Computed values

crystal; symmetry; case; method; remark; result
Si4O5N2 on Si(001); -; Si dangling bond (backed by three Si, a model of the Pb1 centre) near the interface, 1.0 Å into the Si from interface 2, total charge -1, reaction: Si-H + H in a bond of the channel → bare Si + H2; HSE06 + transition-state theory with a kT/h prefactor; "one path at one site in one model; the bonds that change differ from those named; this method missed its lab check"; "log₁₀ of the forward reaction rate (s⁻¹) including zero-point energy at 125 °C -3.4; log₁₀ of the forward reaction rate (s⁻¹) including zero-point energy at 400 °C 3.5; base-10 logarithm of the reverse rate constant (s⁻¹) including zero-point energy at 125 °C 7.4; base-10 logarithm of the reverse rate constant (s⁻¹) including zero-point energy at 400 °C 9.9"
Cl⁻ production by DEA to gas-phase BCl2 with BCl as the neutral fragment; -; -; B2GP-PLYP-D3(BJ)//ωB97X-D3(BJ); not checked against measurements; thermochemical onset at 0 K 0.01 eV
titanium–thallium neutral-atom pair in isolation; -; lowest electronic state found, classical scattering by the repulsive part of the potential, by centre-of-mass energy; scalar-relativistic LDA; not checked against measurements; "σm at 100 eV 4.72 Å²; σm at 300 eV 2.92 Å²; σm at 1000 eV 1.61 Å²; σm at 3000 eV 0.858 Å²"
α-Al2O3; R-3c; Na migration by the interstitial mechanism, path: the lowest for long-range travel within one plane, charge +1; DFT-r2SCAN; not checked against measurements; "migration barrier at a hydrostatic volumetric strain of -1.5% 2.808 eV; migration barrier at a hydrostatic volumetric strain of +1.5% 2.539 eV; activation energy for migration under -2% biaxial strain in the (001) plane 2.756 eV; activation energy for migration under +2% biaxial strain in the (001) plane 2.554 eV; lowest migration barrier over all orientations with uniaxial stress along [100] giving -1% strain 2.660 eV; lowest migration barrier over all orientations with uniaxial stress along [100] giving +1% strain 2.613 eV"
P at the bcc Mo Σ11 (332)[1-10] symmetric tilt boundary; -; substituting for Mo 1.9 Å from the boundary plane, one solute atom per 0.93 nm²; DFT-r2SCAN; this method missed its lab check; energy change on moving the solute from a substitutional site in bulk Mo to the segregation site -1.08 eV
transition state for inward diffusion of H at CoSi(100) with mixed Co/Si termination; -; the most weakly bound atom of an adsorbed layer of 10.3 H atoms/nm² (8 per cell), with the others left on the surface, between its most stable site up to 2.15 Å deep and that 2.15 to 4.3 Å deep; rev-vdW-DF2; -; "lower transverse-mode frequency of hydrogen in the rigid-lattice approximation 956 cm⁻¹; H vib. freq. (fixed host, higher of 2 modes ⊥ to path) 2046 cm⁻¹"
Cl⁻ + ClO⁺ ion-pair channel of gas-phase Cl2O under electron impact; -; -; ωB97M-V//ωB97X-D3(BJ); not checked against measurements; thermochemical onset at 0 K 8.68 eV
(101) face of alpha-cristobalite SiO2 carrying 4.9 hydroxyls per square nanometre as single silanols; -; "C atom (in C7H19HfN2O; bonded to 3 H and C; one of 2 alike) of the adsorbed product of the step O-Hf(NEtMe)3* + MeOH → O-Hf(NEtMe)2(OMe)* + HNEtMe (earlier: Hf(NEtMe)4 binds at O-H and loses NEtMe as HNEtMe), coverage 0.61 per nm²"; r²SCAN ΔSCF on r²SCAN+rVV10 geometries; "its lab check passed, but had no case like this; the product may have lower forms"; EB(C 1s) (adsorbate-free surface E_vac = 0, calibrated to one experimental line) 289.65 eV
the reaction Ir(cyclo[CH2CH2CHCHCH2CHCHCH])(EtCp)* → Ir(EtCp)* + cyclo[CH2CH2CHCHCH2CHCHCH]* on Al/Ir-terminated IrAl(110); -; -; harmonic transition-state theory on RPBE//rev-vdW-DF2; -; "decadic logarithm of the forward rate coefficient in s⁻¹ at 200 °C 8.0; decadic logarithm of the forward rate coefficient in s⁻¹ at 300 °C 8.9; decadic logarithm of the forward rate coefficient in s⁻¹ at 400 °C 9.6; log10 of the reverse rate coefficient in s⁻¹ per surface site at 300 °C, for unit coverages of the reacting species 0.4"
clean monoclinic HfO2(001); -; ordered monolayer of the sulfonic acid C12H26O3S (R-SO3H → RSO3* + H*, R = dodecyl, H* on a surface anion), 3.79 molecules per nm², 1 per cell; BEEF-vdW on rev-vdW-DF2 geometries; not checked against measurements; average reaction energy per adsorbate (uncoated surface and gas as reference, negative = favourable) -2.94 eV
AlN (aluminum nitride); -; Al-site Gd, neutral, 1e20 defects/cm³; PBEsol (partly with r²SCAN force constants) + T-matrix and Boltzmann transport; the same calculation in r2SCAN missed its lab check; "in-plane (⊥ c) lattice thermal conductivity at 300 K 103 W/(m K); c-axis lattice thermal conductivity κL at 300 K 107 W/(m K)"
pristine W(110); -; "tetrakis(dimethylamido)hafnium adsorbed on a full inhibitor layer of CF3COOH (bound by CF3COOH → C2OF3* + O* + ½ H2; 3.4 per nm²), 1.48 nm² cell"; transition-state theory on optB88-vdW//r²SCAN+rVV10; "not checked against measurements; the adsorbed precursor is ionized, so this holds only at about one per cell; with estimated vibrations"; "Arrhenius activation energy for molecular desorption (250 °C) 1.37 eV; decadic logarithm of the molecular desorption rate constant in s⁻¹ at 150 °C 2.7; decadic logarithm of the molecular desorption rate constant in s⁻¹ at 250 °C 5.9; decadic logarithm of the molecular desorption rate constant in s⁻¹ at 350 °C 8.0"
diamond cubic Si; Fd-3m; vacancy of Si next to interstitial Cl, net spin 0 μB at charge +1 and 1 μB at charge 0; HISS; "may be a broken-symmetry spin state; this method missed its lab check"; "transition level ε(+/0) measured from the VBM 0.92 eV; donor ionization energy (+/0) 0.50 eV"
hydroxylated (-111) surface of monoclinic ZrO2 (2.3 terminal OH/nm², 2.3 bridging OH/nm², 2.3 H2O/nm²); -; "surface Zr atom (bonded to 6 O; 2.1 Å below the surface's top heavy atom; one of 3 alike)"; HSE06 ΔSCF on r²SCAN+rVV10 geometries; "its lab check passed, but had no case like this; less sure for a transition metal in a compound"; Zr 3d5/2 core-level shift with respect to the substrate line 0.25 eV
1.0×10²¹ cm⁻³ P-doped SiC (polytype 4H, P63mc, C-site dopant fraction 2.08%); -; periodic array of neutral dopants, site beside 4 Si (hexagonal), at the undoped r2SCAN lattice, site symmetry 3m, no spin-orbit coupling; DFT-r2SCAN; "not checked against measurements; another form is close in energy, and other methods may prefer it"; "EV(doped) − EV(undoped) with the host cores aligned -0.010 eV; VBM spectral weight 99 %; P-projected weight of the valence-band edge 2.6 %; ΔE_CBM (doped minus undoped, host cores aligned) -0.097 eV; Bloch spectral weight of the CB edge 99 %; P character at the bottom of the conduction band 2.3 %"
[SnCl3]⁻(aq); -; trigonal pyramidal, singlet; B3LYP-D4/C-PCM with no outer waters; -; "zero point energy EZP 5.8 kJ mol⁻¹; harmonic vibrational wavenumber of the in-phase Sn–ligand stretch 247 cm⁻¹; number of atoms coordinated to Sn 3"
electron ionization of gaseous TiF2(NH2) with neutral loss of TiF2 to leave NH2⁺ and 2 free electrons; -; -; CCSD(T)//ωB97X-D3(BJ); not checked against measurements; thermochemical onset at 0 K 15.38 eV
near-interfacial V_O in an amorphous SiO2/InGaZnO4 bilayer, both layers amorphous; -; 0.3 Å into the amorphous SiO2 from interface 1, at a site bonded to 1 In + 1 Si + 1 Zn, Fermi level at the VBM of amorphous InGaZnO4, against O2 molecules; DFT-HSE06; "one site in one model; a nearby site is lower; a lower state of another sort isn't counted; not converged with the cell's size; not checked against measurements"; E^f (q = +2) -0.49 eV
O at an interstitial site in a-InGaZnO4; -; at a site where it rests at charge 0 as a peroxide ion, with O bonded to Ga at 1.94 Å, In at 2.21 Å, and O bonded to In at 2.10 Å, Zn at 2.17 Å, Fermi level at the conduction band minimum, against ½O2; DFT-r2SCAN; "a learned potential made the glass; not checked against measurements, and a related check on crystals missed; one site in one model"; "defect formation energy E^f[X^q] for q = 0 0.84 eV; defect formation energy E^f[X^q] for q = -2 -1.29 eV"
the reaction Ru(acac)3* → Ru(CH3C(O)CHC(CH2)O)(acac)2* + H* on Ru(0001) precovered with 0.6 acac per nm²; -; 1.59 nm² cell, acac: acetylacetonate; harmonic transition-state theory on r²SCAN+rVV10//rev-vdW-DF2; "the same calculation in rev-vdW-DF2 missed its lab check on clean surfaces' barriers; may be too fast, as any rise to the separated fragments isn't counted"; "decadic logarithm of the forward rate coefficient in s⁻¹ at 200 °C 13.0; decadic logarithm of the forward rate coefficient in s⁻¹ at 300 °C 13.1; decadic logarithm of the forward rate coefficient in s⁻¹ at 400 °C 13.1"
NiSi2 (nickel disilicide); Fm-3m, no. 225; atomic site-swapping disorder, long-range order parameter 0.74, where 1 is ordered and 0 random; DFT-PBEsol; -; "typical Ni–Ni nearest-neighbor distance 2.53 Å; typical dNN(Ni→Si) 2.28 Å; typical Si–Si nearest-neighbor distance 2.51 Å"
Hf(OH)3–OHf(OH)3 + H2O (aqueous Hf–O cleavage assisted by NH3, HfO2 cluster model); -; 3 further explicit waters, etchant at 1 mol/L, hydrolysis; PBE0-D3(BJ)/SMD//B3LYP-D4; "this method missed its lab check; includes the metal's uptake of water; the metal may hold too few waters; forms with a further bridge, which can be much lower, were left out"; "ΔG(separated reactants → reactant complex) at 25 °C -100.9 kJ mol⁻¹; free energy barrier to Hf–O bond breaking measured from the isolated reactants at 25 °C -48.4 kJ mol⁻¹; relative free energy of the product complex (PC) at 25 °C, with the sum of the isolated reactants set to zero -55.2 kJ mol⁻¹"
amorphous Si3N4 with surface densities of 4.3 NH2 and 4.3 NH per nm²; -; "reaction [C2H3O2]* + TiCl4 → Cl* + [C2H3O2]TiCl3 at a full inhibitor layer of acetic acid (bound by AcOH + NH2* → C2H3O2* + NH3; 4.3 per nm²), 1.16 nm² cell"; optB88-vdW//r²SCAN+rVV10; "not checked against measurements; its edge-sharing tetrahedra may be unusually reactive; one patch of a glass that a learned potential made; the slab has a lower form"; "ETS relative to the separated reactants 0.47 eV; ETS − EIS, with the adsorbed state as initial state (IS) 1.53 eV; reaction energy from the separated reactants to the separated products 0.41 eV"
bromine–tin neutral-atom pair in isolation; -; lowest electronic state found, relative to the separate atoms; scalar-relativistic PBE0; not checked against measurements; energy relative to the separated atoms at R = 2.2 Å -2.740 eV
amorphous In-Ga oxide (In:Ga = 3:1); -; "In atom (bonded to 5 O; 3.62 Å from the defect) at an O vacancy (charge +2; the missing O was bonded to 3 In; nearest metals In at 2.2 Å, In at 2.3 Å, In at 2.3 Å, In at 3.6 Å and In at 3.6 Å)"; DFT-r2SCAN; "not checked against measurements; a learned potential made the glass; without the cell's charged background, about 0.2 eV higher per unit of positive charge; with the core hole its sign may differ"; "initial-state In 1s core-level binding energy shift relative to the In average in the defect-free film -0.08 eV; In 1s BE shift (initial state only, same atom, defective minus pristine) -0.13 eV"
GaSb (gallium antimonide); F-43m, no. 216; glide on (111) with slip vector 1/2[1-10], in the shuffle set, under 2% compressive biaxial strain in the plane; LDA on r²SCAN geometries; not checked against measurements; γus (normal and lateral relaxation) 740 mJ/m²
amorphous Ga2O3 with one O atom replaced by F; -; at an O site originally bonded to Ga at 1.81 Å, Ga at 1.87 Å, Ga at 1.92 Å, Fermi level at the conduction band minimum, against ½F2 and ½O2; DFT-r2SCAN; "a learned potential made the glass; not checked against measurements; one site in one model"; defect formation energy E^f[X^q] for q = +1 0.19 eV
gas-phase reaction Sn(hmds)2 → Sn(hmds) + hmds; -; hmds: bis(trimethylsilyl)amido; a collision-limit estimate on r²SCAN-D4//PBE0-D3(BJ); not checked against measurements; "log10 of the upper limit to the high-pressure-limit rate constant (s⁻¹) at 200 °C -11.0; log10 of the upper limit to the high-pressure-limit rate constant (s⁻¹) at 300 °C -5.1; log10 of the upper limit to the high-pressure-limit rate constant (s⁻¹) at 400 °C -1.0"
SiCl3N(CH3)2(a) → SiCl2N(CH3)2(a) + Cl(a) on the Si-terminated (112) face of the tetragonal polymorph of WSi2; -; -; rev-vdW-DF2; not checked against measurements; ΔEr (each adsorbed species calculated separately) -1.50 eV
reaction TaCp(NH)(CO)* → TaCpN(CO)* + H* on N-terminated ε-TaN(10-11); -; -; harmonic transition-state theory on rev-vdW-DF2; this method missed its lab check on barriers; "decadic logarithm of the forward rate coefficient in s⁻¹ at 200 °C 1.8; decadic logarithm of the forward rate coefficient in s⁻¹ at 300 °C 3.8; decadic logarithm of the forward rate coefficient in s⁻¹ at 400 °C 5.2; log10 of the reverse rate coefficient in s⁻¹ per surface site at 300 °C, for unit coverages of the reacting species 0.4"
amorphous oxide of In and Ga in the atomic ratio 2:1; -; "O atom (bonded to 2 In and 1 Ga; 2.49 Å from the defect) at interstitial H (charge +1; as a hydroxyl; nearest metals Ga at 2.4 Å, In at 2.7 Å, Ga at 2.8 Å, Ga at 3.0 Å and In at 3.2 Å)"; LAK on r²SCAN geometries; "such values missed their lab check; a learned potential made the glass"; nuclear quadrupole coupling constant C_Q of ¹⁷O 5.56 MHz
dication [Ce(H2PO4)(OH)(H2O)6]²⁺ in water; -; "dodecahedral, singlet, ligand bound by 1 phosphoryl O, protonated at phosphoryl O ×2; ligand, in any protonation state: phosphate"; ωB97M-V/SMD//B3LYP-D4 with 12 explicit outer waters; -; total charge on the outer waters from IAO population analysis 0.73 e